DFT results

Compound & Space group & System & Method & Remark & Surface formation energy [J/m^2] \\
\hline
Ti3Fe4Ga & P4/mmm & (110) surface plane, slab thickness = 10.3 Å & r2SCAN meta-GGA & doubtful: it includes the strain energy of another functional's geometry & 2.16 \\
Sr2Au3Ag & Cm & (010) surface, 7.1 Å film & HSE06 hybrid DFT & doubtful: it includes the strain energy of another functional's geometry & 0.74 \\
ZrAuCu & I4mm & (100) surface, 5.1 Å film & r2SCAN+SOC & doubtful: it includes the strain energy of another functional's geometry & 1.92 \\
Y3CuO & Cmcm & (100) surface plane, slab thickness = 7.1 Å & BEEF-vdW & doubtful: it includes the strain energy of another functional's geometry & 1.16 \\
epsilon-Cu3Sn & Pmmn & (001) surface plane, slab thickness = 14.3 Å & vdW-DF2 & doubtful: it includes the strain energy of another functional's geometry & 0.18 \\
ScPd2In7 & I4/mmm & (100) surface plane, slab thickness = 4.5 Å & SevenNet-0 (machine-learned potential) & - & 0.58 \\
CaLa2ZrO6 & P21/c & (010) surface plane, slab thickness = 9.0 Å & r2SCAN+D3(BJ)-ATM & - & 1.25 \\
RbK2Bi & P-6m2 & (11-20) surface plane, slab thickness = 6.2 Å & DFT (PBEsol) & - & 0.17 \\
FeCo6Pd & P3m1 & (11-20) surface plane, slab thickness = 5.0 Å & HSE06 hybrid DFT & doubtful: it includes the strain energy of another functional's geometry & 1.59 \\
KMnTe2 & I-4m2 & (100) surface plane, slab thickness = 8.5 Å & vdW-DF-C09 & doubtful: it includes the strain energy of another functional's geometry & 0.42 \\
MgHgS2 & Pna21 & (010) surface, 8.1 Å film & r2SCAN meta-GGA & - & 0.40 \\
BaGaSbF & P4/nmm & (101) surface, 8.3 Å film & DFT (PBEsol) & - & 0.36 \\
Nb5Ir4Pd & P4/mmm & (101) surface plane, slab thickness = 8.4 Å & r2SCAN+SOC & doubtful: it includes the strain energy of another functional's geometry & 2.75 \\
CsCo3O6 & C2/m & (010) surface plane, slab thickness = 8.4 Å & r2SCAN meta-GGA & - & 1.03 \\
Ta2SnO6 & C2/m & (110) surface plane, slab thickness = 10.6 Å & HISS+SOC & doubtful: it includes the strain energy of another functional's geometry & 0.56 \\
Sr3Bi2 & P-3m1 & (11-20) surface plane, slab thickness = 11.2 Å & r2SCAN+SOC & doubtful: it includes the strain energy of another functional's geometry & 0.53 \\